compound & symmetry & case & theory & remark & result & observed \\
\hline
hexagonal gallium monophosphide & - & +1% uniaxial deformation along [11$\bar{2}$0], cell otherwise fixed & SevenNet-0+D3(BJ) (machine-learned potential) & - & ΔE vs. the undeformed cell 0.724 meV per atom; stress along the uniaxial loading direction (positive for tension) 1.136 GPa & - \\
In$_2$Ga$_4$PAs$_5$ & No. 6 & +2.4% biaxial strain in (001), no Poisson relaxation & PET-MAD-S 1.6 (machine-learned potential) & - & ΔE vs. the undeformed cell 12.70 meV per atom; mean biaxial stress (tension positive) 3.334 GPa & - \\
AlBN$_2$ & No. 31 & - & MACE-MPA-0+D3(BJ) (machine-learned potential) & - & volume 8.0 Å3/atom & - \\
ZB indium monophosphide & - & uniaxial [110] strain of -0.75% & HSE06@PBE & - & calculated minimum direct energy gap 1.232 eV & unstrained InP (F-43m): band gap 1.35 eV (300 K) \\
Hf$_2$Ti$_2$S$_4$TeSe$_3$ & - & two-dimensional structure & HSE06 & doubtful & EA 5.14 eV & - \\
HfSSe & P-3m1 & at 4 GPa & rev-vdW-DF2 & without LO-TO splitting & highest Γ-point phonon frequency 330 cm-1 & - \\
Cd$_6$Se$_5$Te & No. 8 & (010) plane strained biaxially by +1.5% & MACE-MPA-0 (machine-learned potential) & - & ΔE vs. the undeformed cell 2.575 meV per atom; mean biaxial stress (tension positive) 0.884 GPa & - \\
cubic perovskite lead(II) titanate & - & - & PBE0 & - & calculated band gap E$_g$ 3.46 eV & - \\
GeSi$_{11}$ & No. 115 & +3.6% biaxial strain in (001), no Poisson relaxation & revPBE & - & conduction-band effective mass 0.29 m_0 & - \\
HfTaW$_2$Si$_4$ & No. 47 & - & PBEsol & - & formation enthalpy -0.14 eV atom⁻¹ & - \\
WAl2 & Fm-3m & on the lattice of TaAl2 & r2SCAN & - & average DOS within approximately ±0.2 eV of the Fermi level 1.061 states/eV per atom; mean magnitude of the group velocity on the Fermi surface 3.794 10⁵ m/s & - \\
Sn$_4$Ge$_9$Pb$_3$ & No. 156 & - & PBEsol & - & calculated density 6.296 g/cc; avg. NN distance r$_{NN}$ 2.612 Å; unit-cell parameter a 4.290 Å; c 28.95 Å; mean distance d$_{avg}$ of the 4 nearest atoms from the Pb site 2.761 Å & - \\